Calculated properties

compound & space group & functional & reflectivity for light of wavelength 450 nm [%] & reflectivity for light of wavelength 550 nm [%] & reflectivity for light of wavelength 633 nm [%] & reflectivity for light of wavelength 650 nm [%] \\
\hline
TiLaAs$_{2}$ & R-3m & r²SCAN & 44 & 43 & 43 & 42 \\
GaLu & Cmcm & r²SCAN & 42 & 50 & 49 & 49 \\